First-principles data

Calculations on LuSc₂S₄ (C2/m) with PET-OMat-S (machine-learned potential) (remark: without LO-TO splitting) yield a top zone-centre optical mode of 340 cm⁻¹. With HSE06 hybrid DFT, we obtain for CaZn₂Al (R-3m) (keeping the CaCu₂Al lattice) a theoretical electronic band gap of 0.00 eV. Calculations on TiS3 (Cmcm) (+1.5% biaxial strain in the (010) plane) with DFT-LDA yield a lowest zone-center optical phonon frequency (negative if imaginary) of 65.43 cm⁻¹. With HSE06 hybrid DFT, we obtain for β-tin (I4₁/amd) (ε_[100] = +1.5%, uniaxial) a theoretical electronic band gap of 0.00 eV. In experiments on unstrained Sn (I41/amd), the band gap is 0 eV (a metal, no gap). With r2SCAN meta-GGA, we obtain for Sn₄CdPbS₂Te₄ (Cm) (remark: doubtful) an electron band mass of 0.40 m₀. With HSE06 hybrid DFT, we obtain for Mg2Nb2Ti (I4/mmm) a volume per atom of 18.9 Å3/atom. With GW (G0W0 from r²SCAN), we obtain for CaGa₂Sb₂O₇ (R32) a theoretical electronic band gap of 5.14 eV. Calculations on YOI (Pmmn) with r²SCAN+D3(BJ) yield a volume per atom of 26.8 Å3/atom. With DFT (PBEsol), we obtain for Ti₃Pt₂Au (P4/mmm) (keeping the Sc₃Pt₂Au lattice) a near-Fermi-level density of states (DOS, window half-width ≈ 0.2 eV) of 1.527 states/eV per atom, a spin polarization around the Fermi energy of 12.62 % and a largest on-site spin moment of 0.331 μB. Calculations on ScZnRhO₄ (Imma) with evGW0@r²SCAN yield a theoretical smallest direct gap of 2.480 eV. With MACE-MPA-0+D3(BJ) (machine-learned potential), we obtain for Si₃GeS₈ (I-42m) a volume per atom of 20.8 Å3/atom. With HSE06 hybrid DFT, we obtain for SbGa₃N₃As (P3m1) a formation energy of 0.11 eV/atom.